Calculations on a C atom (in C5HF6O2; bonded to H and 2 C) of reacted hexafluoroacetylacetone (enol) (split into C5HF6O2 (on Zr) and H (on O)) on bare (-111) surface of monoclinic ZrO2 (coverage 0.75 per nm²) with PBEsol ΔSCF on r2SCAN+rVV10 geometries (remark: its lab check passed, but had no case like this; other products may be lower) yield a C 1s core ionization energy (relative to the vacuum level of the surface with no adsorbate, calibrated using one experimental peak) of 290.31 eV.
With ωB97M-V//r2SCAN+rVV10, we obtain for iPrOH adsorbed on bare MgO(100) (coverage 0.71 per nm², intact) an adsorption energy, negative when adsorption is favourable of -0.78 eV.
With HSE06//r2SCAN+rVV10, we obtain for the reaction H(surface) + HBr(g) → Br(surface) + H2(g) on Si(110), with one H on each top Si atom, after replacing 4.8 H per nm² by Br (1.25 nm² cell) (remark: r2SCAN+rVV10 missed its lab check on metals) a mean reaction energy between zero coverage and this coverage of -0.59 eV and an incremental reaction energy, averaged from 2.4 per nm² up to this coverage of -0.53 eV.
With rev-vdW-DF2, we obtain for adsorbed cyclo[CH(CH2CH3)CH2CH2CH2CH2] on the Ni-terminated δ-Ni2Si(100) surface (axes b < a < c) (remark: this method missed its lab check) a surface binding energy of the adsorbate, Eb (negative if bound) of -0.89 eV and a formation energy (reference species: CH4(g), H2(g)) of 3.74 eV.
Calculations on a substitutional carbon impurity at the oxygen site in cubic Sc2O3 with DFT-r2SCAN (remark: the spin is unsure) yield a no. of unpaired electrons for defect charge -2 of 0.0.
Calculations on interstitial Cl in Ru (P63/mmc) (another low site, Cl next to 4 Ru, 1.50 Å from the nearest ideal Ru site) with DFT-r2SCAN yield a partial charge on chlorine from Bader analysis of -0.49 e and a Cl Bader volume of 11.1 Å³.
Calculations on a Ga atom (neighbours O at 1.78, 1.80 and 1.83 Å; nearest metal Ga at 2.77 Å; 1.9 Å from the defect) with the most spin in its sphere at an O vacancy (charge +1; the missing O was bonded to 2 Ga and 1 Zn; nearest metals Ga at 1.9 Å, Ga at 1.9 Å, Zn at 2.6 Å, Ga at 3.1 Å and Ga at 3.3 Å) in amorphous ternary oxide containing gallium and zinc in a mole ratio of 5 to 1 with HSE06 on r2SCAN geometries (remark: not checked against measurements; a learned potential made the glass; this method's Ga and In couplings were 30 to 70% too small in two measured radicals; the isotropic part lacks core polarization; this form is never the stable one in HSE06) yield a Ga-69 isotropic HFCC of 684 MHz, a ⁶⁹Ga hyperfine tensor principal component with the smallest absolute value of 619 MHz, a gallium-69 principal hyperfine parameter A of intermediate magnitude of 622 MHz and a ⁶⁹Ga hyperfine tensor eigenvalue of greatest magnitude of 809 MHz.
With ωB97M-V//ωB97X-D3(BJ), we obtain for the reaction AsF3(g) + e⁻ → AsF2(g) + F⁻(g) (remark: not checked against measurements) a 0 K thermochemical threshold energy of 1.62 eV.
Calculations on a carbon divacancy (Va_C–Va_C) in 4H-SiC (on the quasi-cubic site of C and the quasi-cubic site of C, net spin 0 μB at charge 0 and 1 μB at charge -1) with DFT-HSE06 yield a mass-weighted atomic displacement between the relaxed 0 and -1 charge states of 1.61 amu^½ Å and a largest atomic displacement between the 0 and -1 charge states of 0.17 angstrom.
With rev-vdW-DF2, we obtain for a parallel-oriented MoSe2 bilayer during a lateral shift of its top layer from AbA BcB to AbA CaC stacking (at -2% biaxial strain, sites lettered from the bottom, anions in capitals) (remark: not checked against measurements) an a (fixed at the monolayer value for the given strain) of 3.228 angstrom, a change in the potential step ΔV = V(vacuum above) − V(vacuum below) of 93.2 mV, a switchable 2D polarization (half the absolute change in out-of-plane dipole moment per unit area) of 0.412 pC/m, a single-layer 2D elastic constant C11 of 134.7 N/m and a single-layer 2D elastic constant C12 of 28.0 N/m.
With DFT-r2SCAN, we obtain for HfO2 in the monoclinic P21/c structure, cation sublattice 6.25% occupied by W and 3.12% vacant to compensate the dopant charge (stress-free, one quasi-random Hf29W2O64 cell) (remark: not checked against measurements) a one third of the trace of the optical dielectric tensor of 4.66.
With DFT-PBEsol, we obtain for iridium interstitial at an edge dislocation with Burgers vector b = 1/2⟨110⟩ in Ir (Fm-3m, #225) (Burgers vector 1/2⟨110⟩, line along ⟨112⟩, glide plane (111), one defect per 9.4 Å of line) (remark: the same calculation in r2SCAN missed its lab check in other metals; may not be converged with the cell's size) a binding energy to the dislocation (positive = attractive) of 8.12 eV.
Calculations on O vacancy near the amorphous SiO2/amorphous InGaZnO4 interface (0.7 Å into the amorphous InGaZnO4 from interface 2) with DFT-r2SCAN (remark: one site in one model; one charge is only metastable; the glass itself may hold the carrier; a lower structure may be missing; the same calculation in HSE06 missed its lab check) yield a +2/0 trap level above the valence band edge of amorphous InGaZnO4 of 2.26 eV.
With rev-vdW-DF2, we obtain for the band of the N-C stretch of CH2 bonded to C and N (mixed with the N-C stretch of CH3 bonded to N; rock of CH3 bonded to C; 2 modes per cell) at the reacting site after the step N-H* + Hf(NEtMe)4 → N-Hf(NEtMe)3* + HNEtMe on β-Si3N4(0001) surface terminated with 6.0 NH2 and 6.0 NH per nm² (1.5 nm² cell) (remark: the product may have lower forms) a mean internuclear distance r of the bonds taking part in the stretch of 1.458 angstrom.
Calculations on gaseous Cu(acac)(PH3)⁺ (doublet, cation of: (acetylacetonato)(phosphine)copper) with ωB97X-D3(BJ) yield a minimum center–ligand bond length r(Cu–O) of 1.810 angstrom, a maximum centre-to-ligand Cu–O distance of 1.866 angstrom, a Cu–P distance of 2.302 angstrom, a bond angle ∠(O–Cu–O) of 99 deg, a minimum O-Cu-P angle of 99 deg and a largest O–Cu–P bond angle of 162 deg.
With RPBE//rev-vdW-DF2, we obtain for Ni(cyclo[CCHCHCHCH]) adsorbed on Al/Ni-terminated NiAl(110) (remark: the same calculation in rev-vdW-DF2 missed its lab check) a reaction energy of formation from solid nickel, gaseous CH4 and gaseous H2 of 7.61 eV.
Calculations on the gas-phase dissociative ionization e⁻ + SnMe(NMe2) → SnMe⁺ + NMe2 + 2 e⁻ with ωB97M-V//ωB97X-D3(BJ) (remark: not checked against measurements) yield a 0 K thermochemical threshold energy of 9.39 eV.
Calculations on oxygen vacancy in TiN(001)/amorphous ZrO2/TiN(001) capacitor stack with 5.2 nm⁻² of additional oxygen (2.0 Å from the electrode's outer plane at interface 2, at a site bonded to 1 Ti + 2 Zr, 8.6×10¹³ per cm²) with DFT-PBEsol (remark: one site in one model; the defect moves or rebonds away from this site; includes another atom's leaving its site; includes a wider rearrangement of the stack; not checked against measurements) yield a formation energy with the electron reservoir at the electrode Fermi level and O2 molecules as the atomic reservoir of 1.37 eV, a ΔE_scav for this O taking an inner N site of the electrode, with the N displaced towards or into the interface, negative if favorable of 0.95 eV, a gettering energy of this site's O at pre-existing N vacancies in the electrode (negative = favorable) of -3.03 eV and an energy to move O from this site to the nearer interface (negative if favorable) of 0.05 eV.
With ωB97M-V/SMD//B3LYP-D4, we obtain for the first intermediate in the aqueous cleavage of the Ta-O bond of TaO(OH)2-OTaO(OH)2 (a cluster model of Ta2O5) by HF with H3O⁺ (3 further explicit waters, etchant at 1 mol/L, its parts already together, a path on which the metal first binds the new group; at this point: with the bond whole and a new group other than water on the metal) a Ta–O(leaving group) Wiberg bond index of 0.81, an intrinsic atomic orbital (IAO) charge on the Ta center of 2.04 e, a leaving-oxygen IAO charge of -0.79 e and a Ta-F Wiberg bond order (new bond) of 0.65.
Calculations on a Zn atom (bonded to 4 O; 3.31 Å from the defect) at an O vacancy holding one H (charge +1; as H on metal; the missing O was bonded to 1 Ga and 2 Zn; nearest metals Ga at 1.9 Å, Zn at 2.1 Å, Zn at 2.2 Å, Zn at 3.0 Å and Ga at 3.0 Å) in low-density a-InGaZnO4 model with ρ = 5.24 g·cm⁻³ with LAK on r2SCAN geometries (remark: such values missed their lab check; a learned potential made the glass; includes a lasting rearrangement of the glass) yield a ⁶⁷Zn quadrupolar coupling constant C_Q of 20.5 MHz.
Calculations on a regular Al-O bond near the interface of Al2O3 on Al0.25Ga0.75N(0001) (1.6 Å into the amorphous Al2O3 from interface 1, the Ga face, (0001), of Al0.25Ga0.75N against Al2O3, total charge 0, reaction: among the atoms of Al-O + H2O, a step that breaks Ga-O, O-Al, O-Al, Al-O and O-H and forms Ga-O, Al-O, O-H, O-Al, Al-O, Al-O and Al-O) with DFT-HSE06 (remark: one path at one site in one model; not checked against measurements) yield an energy change from the isolated neutral site and gaseous H2O to the initial state of 1.55 eV and a final-state energy relative to the isolated neutral site and gas-phase H2O of 0.94 eV.
Calculations on Ga(C2H5)3 + HI → Ga(C2H5)2I + C2H6 (gas-phase protonolysis) with ωB97X-D3(BJ) yield an activation entropy at 298 K and 1 bar relative to the separated reactants on the singlet surface of -151.7 J/(mol K) and a ZPE correction to the singlet barrier height measured from the isolated reactants of 4.0 kJ/mol.
Calculations on a C atom (in a molecule with no bond to the surface; bonded to 3 H and C; C-C 1.52 Å) of intact adsorbed Hf(NEtMe)4 on OH-terminated α-cristobalite SiO2(101) bearing 4.9 single Si–OH groups per square nanometer (coverage 0.61 per nm²) with HSE06 ΔSCF on r2SCAN+rVV10 geometries (remark: its lab check passed, but had no case like this; at best metastable, as a reacted form is lower) yield a C 1s core ionization energy (relative to the vacuum level of the surface with no adsorbate, calibrated using one experimental peak) of 290.45 eV.
With PBEsol + non-self-consistent spin-orbit coupling on rescaled r2SCAN geometries, we obtain for an isolated 0.22 nm thick (110) slab of W (Im-3m, #229) (1 atomic layer, 300 K, current along [1-1-1]) (remark: not checked against measurements) a conductance per unit width in the ballistic limit (Fermi energy shifted by -0.2 eV) of 8.50 G₀/nm, a conductance per unit width in the ballistic limit (Fermi energy shifted by -0.1 eV) of 8.37 G₀/nm, a conductance per unit width in the ballistic limit (Fermi energy shifted by +0.1 eV) of 8.49 G₀/nm and a conductance per unit width in the ballistic limit (Fermi energy shifted by +0.2 eV) of 8.75 G₀/nm.